wurtzite aluminium nitride (space group P6_3mc), vacancy–Ge defect pair (VAl–GeAl), charge -1, spin 1/2, about Cs symmetry, nucleus: Al with 4 N at 1.89 to 1.91 Å, 2.79 Å from the atom with the most spin by PBEsol on HSE06 geometries (remark: the isotropic part lacks core polarization) -> isotropic hyperfine parameter a for ²⁷Al 4.90 MHz, b(²⁷Al) = (A∥ − A_iso)/2 0.43 MHz
alpha-aluminum(III) oxide, O–Ga defect pair (O_i–Ga_Al), charge -1, spin 1/2, about C1 symmetry, nucleus: Al with 6 O at 1.84 to 2.04 Å, 2.73 Å from the atom with the most spin by PBEsol on HSE06 geometries (remark: this charge is never the stable one; the isotropic part lacks core polarization) -> isotropic hyperfine parameter a for ²⁷Al -11.6 MHz, b(²⁷Al) = (A∥ − A_iso)/2 0.70 MHz